Task: estimate the r2SCAN meta-GGA result for Pd9PtCu2 (P4/mmm).
Answer: size of the spin moment per palladium atom with spin-orbit interaction included 0.21 Bohr magnetons, size of the spin moment per platinum atom with spin-orbit interaction included 0.25 Bohr magnetons and total spin moment M_spin with spin–orbit coupling (SOC) 2.08 μB per formula unit

Task: estimate the r2SCAN meta-GGA result for intermetallic Fe3IrAl4 (Pmmm).
Answer: size of the spin moment per iron atom with spin-orbit interaction included 2.21 Bohr magnetons and total spin moment M_spin with spin–orbit coupling (SOC) 1.75 μB per formula unit

Task: estimate the r2SCAN+rVV10 result for the gallium plutonium bromide Ga2PuBr5 (Fmmm).
Answer: size of the spin moment per plutonium atom with spin-orbit interaction included 4.59 Bohr magnetons

Task: estimate the r2SCAN meta-GGA result for Gd2W2O9 (P-1).
Answer: size of the spin moment per gadolinium atom with spin-orbit interaction included 6.86 Bohr magnetons

Q: What does r2SCAN meta-GGA give for GdIr2B2 (Fddd)?
A: The size of the spin moment per gadolinium atom with spin-orbit interaction included is 7.07 Bohr magnetons and the total spin moment M_spin with spin–orbit coupling (SOC) is 7.30 μB per formula unit.

Q: What does r2SCAN meta-GGA give for Ta6Mn5Fe (Immm)?
A: The size of the spin moment per iron atom with spin-orbit interaction included is 1.32 Bohr magnetons.

Q: What does r2SCAN+U give for the thallium magnesium plutonium bromide TlMgPuBr6 (P-31c)?
A: The size of the spin moment per plutonium atom with spin-orbit interaction included is 4.65 Bohr magnetons and the total spin moment M_spin with spin–orbit coupling (SOC) is 4.86 μB per formula unit.

Task: estimate the r2SCAN+U+rVV10 result for Tl2CuBrCl3 (Cmmm).
Answer: size of the spin moment per copper atom with spin-orbit interaction included 0.53 Bohr magnetons

Q: What does r2SCAN meta-GGA give for the sodium manganese tantalum sulfide Na3Mn2TaS6 (C2/m)?
A: The size of the spin moment per manganese atom with spin-orbit interaction included is 4.32 Bohr magnetons.

Q: What does r2SCAN+rVV10 give for UHBrCl (R3m)?
A: The size of the spin moment per uranium atom with spin-orbit interaction included is 2.18 Bohr magnetons.

Task: estimate the r2SCAN+rVV10 result for Gd3SiI3 (I4_132).
Answer: size of the spin moment per gadolinium atom with spin-orbit interaction included 7.10 Bohr magnetons and total spin moment M_spin with spin–orbit coupling (SOC) 0.27 μB per formula unit

Task: estimate the r2SCAN meta-GGA result for CePtSbH (P3m1).
Answer: size of the spin moment per cerium atom with spin-orbit interaction included 0.93 Bohr magnetons

Q: What does r2SCAN meta-GGA give for the tantalum cobalt silicide Ta2CoSi2 (C2/m)?
A: The size of the spin moment per cobalt atom with spin-orbit interaction included is 0.63 Bohr magnetons.

Q: What does r2SCAN meta-GGA give for intermetallic PuRh2Au (P4/mmm)?
A: The size of the spin moment per plutonium atom with spin-orbit interaction included is 3.98 Bohr magnetons, the size of the spin moment per rhodium atom with spin-orbit interaction included is 0.27 Bohr magnetons and the total spin moment M_spin with spin–orbit coupling (SOC) is 3.67 μB per formula unit.

Task: estimate the r2SCAN+U+rVV10 result for the calcium lead chromium chloride CaPbCrCl6 (Cc).
Answer: size of the spin moment per chromium atom with spin-orbit interaction included 3.45 Bohr magnetons and total spin moment M_spin with spin–orbit coupling (SOC) 4.00 μB per formula unit

Q: What does r2SCAN meta-GGA give for Ti3Fe8Pt (P3m1)?
A: The size of the spin moment per platinum atom with spin-orbit interaction included is 0.35 Bohr magnetons and the total spin moment M_spin with spin–orbit coupling (SOC) is 16.16 μB per formula unit.